1. tetragonal InAg$_{2}$Ca (P4/mmm, No. 123): HSE06 hybrid DFT (remark: without LO-TO splitting) highest phonon wavenumber at q = 0 (without LO–TO splitting) 189 1/cm
2. AlB2-type TiB$_{2}$, (10$\bar{1}$0) biaxial strain, ε$_{∥}$ = +2.4%, ε$_{⊥}$ = 0: HSE06 hybrid DFT (remark: without LO-TO splitting) highest phonon wavenumber at q = 0 (without LO–TO splitting) 903 1/cm